DFT results

Within r²SCAN+U, K2Fe(SO4)F3 [Pbcn] is found to have a dE_g/dP of 1.4 meV/GPa, a calculated volume deformation potential of the band gap aV of -0.05 eV, a calculated direct-gap volume deformation potential aV of -0.06 eV, a logarithmic derivative of the magnetic moment with respect to volume of 0.00 and a bulk modulus of 32.8 GPa. Within r²SCAN+rVV10, AuGaSe2 (gold gallium selenide) [Cc] is found to have a dE_g/dP of -92.8 meV/GPa, a calculated volume deformation potential of the band gap aV of 3.00 eV, a calculated direct-gap volume deformation potential aV of 2.87 eV and a bulk modulus of 32.3 GPa. Within r²SCAN+rVV10, BaAg2SnSeS3 [P1] is found to have a dE_g/dP of -53.0 meV/GPa, a calculated volume deformation potential of the band gap aV of 2.02 eV, a calculated direct-gap volume deformation potential aV of 1.74 eV and a bulk modulus of 38.1 GPa. Within r²SCAN+rVV10, Na2CdBr4 [Cmmm] is found to have a dE_g/dP of 8.0 meV/GPa, a calculated volume deformation potential of the band gap aV of -0.14 eV, a calculated direct-gap volume deformation potential aV of 0.01 eV and a bulk modulus of 17.7 GPa.